First-principles data

When Cs2Ba2PAs in P4mm is calculated with RPA@r²SCAN (remark: doubtful: it includes the strain energy of another functional's geometry), the formation energy is -0.9 eV/atom.